Computed values

With PBEsol, we obtain for CV2 [#164] (under biaxial strain of +2.25% in the (0001) plane, other dimensions fixed) a lowest ω_opt(Γ) (< 0 if imaginary) of 214.0 cm^-1.
Calculations on HfIn3N4 [#221] with PBEsol yield a lowest ω_opt(Γ) (< 0 if imaginary) of 101.3 cm^-1.
With MACE-MPA-0 (machine-learned potential), we obtain for Sc4Al3N7 [#71] a lowest ω_opt(Γ) (< 0 if imaginary) of -93.54 cm^-1.
With CHGNet 0.3.0 (machine-learned potential), we obtain for Ti3CN2 [#164] a lowest ω_opt(Γ) (< 0 if imaginary) of 119.3 cm^-1.
With LDA, we obtain for α-tungsten trioxide [#129] (biaxially strained by -1.6% in the (001) plane) a lowest ω_opt(Γ) (< 0 if imaginary) of -133.8 cm^-1.
Calculations on a nanosheet of WSSe with PBE yield a lowest ω_opt(Γ) (< 0 if imaginary) of 197.9 cm^-1.
Calculations on 1T-palladium ditelluride with PBEsol yield a lowest ω_opt(Γ) (< 0 if imaginary) of 81.31 cm^-1.
Calculations on CaZnZr2O6 [P4/mmm] with rigid-ion Morse (force field) yield a lowest ω_opt(Γ) (< 0 if imaginary) of -120.1 cm^-1.
Calculations on cobalt chloride (CoCl2) [#164] with LDA yield a lowest ω_opt(Γ) (< 0 if imaginary) of 172.5 cm^-1.
Calculations on ZrCoBi [#216] (-1.5% axial strain in the [110] direction) with PBEsol yield a lowest ω_opt(Γ) (< 0 if imaginary) of 177.4 cm^-1, a mean electronic dielectric constant ε∞ of 20.04 and a long-wavelength index of refraction (isotropic average) of 4.476.
With EAM (force field), we obtain for TiCo2Ta [#123] (remark: not the ground state) a lowest ω_opt(Γ) (< 0 if imaginary) of -44.52 cm^-1.
Calculations on anatase titanium dioxide (-1.5% axial strain in the [001] direction) with rev-vdW-DF2 yield a lowest ω_opt(Γ) (< 0 if imaginary) of 120.5 cm^-1.
Calculations on Cu2CaSiTe4 [#121] with PET-OMAD-S (machine-learned potential) yield a lowest ω_opt(Γ) (< 0 if imaginary) of 22.47 cm^-1.
Calculations on zinc-blende InSb [F-43m] (+1.5% biaxial strain in the (001) plane) with PET-OMat-S (machine-learned potential) yield a lowest ω_opt(Γ) (< 0 if imaginary) of 156.4 cm^-1.
With PBEsol, we obtain for ThPt2Si2 [#129] (under biaxial strain of -3% in the (001) plane, other dimensions fixed) a lowest ω_opt(Γ) (< 0 if imaginary) of 84.45 cm^-1.
Calculations on silicon (Si) [#12] (biaxially strained by -0.8% in the (001) plane) with PET-OMat-S (machine-learned potential) yield a lowest ω_opt(Γ) (< 0 if imaginary) of 103.6 cm^-1.